Computed values

With HSE06, we obtain for NaLi3B2F10 (space group C2/m, monoclinic) ((001) biaxial strain, ε = -0.5%) a calculated band gap of 9.62 eV. Calculations on LiTiNO (space group Pmmn) with PBEsol yield an incompressibility of 154 GPa. Calculations on LaInSe2 (space group Amm2, orthorhombic) (at the lattice parameters of LaInTe2) with HSE06 yield a calculated band gap of 0.30 eV. Calculations on TiSSe (space group P3m1, trigonal) with r2SCAN+D3(BJ) yield a density of 4.307 g/cc, an average nearest-neighbour interatomic distance of 2.472 Å, an a of 3.465 Å, a c lattice constant of 17.68 Å and a ⟨d_NN⟩ (Ti site, 6-fold coordination) of 2.481 Å. Calculations on Sn3Pb5O12 (space group P1) with PBEsol yield an incompressibility of 88 GPa. With PBEsol, we obtain for Sc4PdPt3Zn2 (space group Cm, monoclinic) a polycrystalline longitudinal sound velocity of 4.521 km s⁻¹, an aggregate shear-wave velocity V_S of 2.175 km s⁻¹ and a Debye temperature Θ_D from the average sound velocity of 279.7 K. With HISS, we obtain for Ca2PbSb2 (space group Immm, orthorhombic) a calculated band gap of 0.00 eV. Calculations on Zn2SCl2 (space group P-3m1, trigonal) with optB88-vdW (remark: without LO-TO splitting) yield a top zone-centre optical mode of 277 cm^-1. With PBEsol, we obtain for LiAg2Sc3O6 (space group C2/m) a Debye temperature Θ_D from the average sound velocity of 387.4 K. Calculations on BeHg4S5 (space group I-4) with PET-OMAD-S+D3(BJ) (machine-learned potential) yield a volume per atom of 21.7 Å3/atom. Calculations on Y2Pt3NiAl2 (space group P3m1, trigonal) with PBEsol yield a frequency of the lowest Γ-point optical mode (negative values denote imaginary frequencies) of 68.72 cm^-1, a phonon-limited basal-plane resistivity at 300 K of 17.41 micro-ohm cm, an e-ph resistivity at 300 K (I ∥ c) of 31.03 micro-ohm cm, a λ_e-ph of 0.361 and an electron mean free path (EMFP) at 300 K of 7.579 nm. Calculations on Ti2Pt2SiGe (space group P-4m2, tetragonal) with r²SCAN yield an aggregate shear-wave velocity V_S of 2.766 km s⁻¹ and a Debye temperature Θ_D from the average sound velocity of 357.1 K. With HSE06, we obtain for Nb2BC (space group Amm2) (on the lattice of V2BC) a frequency of the lowest Γ-point optical mode (negative values denote imaginary frequencies) of 299.9 cm^-1. With PET-OMAD-S (machine-learned potential), we obtain for HfTaNi4Si4 (space group Cmmm, orthorhombic) (at 15 GPa) (remark: without LO-TO splitting) a top zone-centre optical mode of 607 cm^-1. Calculations on CoCu2In2 (space group P3m1, trigonal) with r²SCAN (remark: doubtful) yield a volume per atom of 16.4 Å3/atom. Calculations on Cu2HfP2 (space group P-3m1, trigonal) with r²SCAN yield an E_form of -0.71 eV/atom.